First-principles data

| formula | space group | system | theory | remark | result |
|---|---|---|---|---|---|
| RbNaS | P4/nmm | - | PBEsol+D3(BJ) | - | hole effective mass (harmonic mean over directions) 1.216 m0 |
| demicheleite-(Cl) (bismuth sulfochloride) | - | (001) plane strained biaxially by -1% | r2SCAN | - | hole effective mass (harmonic mean over directions) 0.821 m0 |
| indium gallium aluminum antimonide In$_{2}$Ga$_{2}$Al$_{3}$Sb$_{7}$ | I$\bar{4}$m2 | - | PBEsol | - | hole effective mass (harmonic mean over directions) 0.072 m0 |
| Zn$_{2}$SSe | P3m1 | (0001) plane strained biaxially by -1% | mBJ | - | hole effective mass (harmonic mean over directions) 0.586 m0 |
| Al$_{2}$SiO$_{5}$ | Pnnm | - | PBEsol | - | hole effective mass (harmonic mean over directions) 3.008 m0 |
| LaCu2AlO4 | C2/m | at 10 GPa | PBEsol | doubtful | hole effective mass (harmonic mean over directions) 2.370 m0 |
| RuO$_{4}$ (ruthenium tetroxide) | C2/c | (100) plane strained biaxially by +0.75% | rev-vdW-DF2 | doubtful | hole effective mass (harmonic mean over directions) 4.386 m0 |
| cadmium zinc sulfide CdZnS$_{2}$ | P3m1 | +1% (0001) biaxial strain, out-of-plane dimension fixed | mBJ | - | hole effective mass (harmonic mean over directions) 0.747 m0 |
| Cu2InGaO4 | P-3m1 | - | r2SCAN | doubtful | hole effective mass (harmonic mean over directions) 2.984 m0 |
| TaSbO$_{5}$ | Cmcm | - | PBE | - | hole effective mass (harmonic mean over directions) 2.532 m0; G$_{VRH}$ 75.36 GPa; modulus of elasticity (Hill average) 199.8 GPa; Poisson's ratio (Voigt–Reuss–Hill average) 0.326; longitudinal wave velocity of the polycrystalline aggregate 6.736 km/s |
| GeSe$_{2}$ (germanium diselenide) | Fdd2 | (001) plane strained biaxially by +1.5% | r2SCAN | doubtful | hole effective mass (harmonic mean over directions) 3.071 m0 |
| gallium aluminum antimonide GaAlSb$_{2}$ | P$\bar{4}$m2 | - | WC | - | hole effective mass (harmonic mean over directions) 0.095 m0; G$_{VRH}$ 30.05 GPa; modulus of elasticity (Hill average) 76.00 GPa; C$_{11}$ 99.45 GPa; C$_{12}$ 22.32 GPa |